Computed values

Sc6Ge2Te3Se (C2/m) by DFT (r2SCAN) -> mean atomic volume 23.2 Å3/atom
BaCu2Ge (Pmmn) by DFT (r2SCAN) -> interband contribution to ε_2 at 3 eV 9.8, interband contribution to ε_2 at 5 eV 6.1
CuMgFeF6 (P42nm) by r2SCAN+U -> net magnetization 0.00 Bohr magnetons per atom
beta-Rb2CO3 by DFT (r2SCAN) -> electric field gradient (EFG) V_zz at carbon nuclei 3.09 ×10²¹ V/m², EFG asymmetry parameter η at the C site 0.03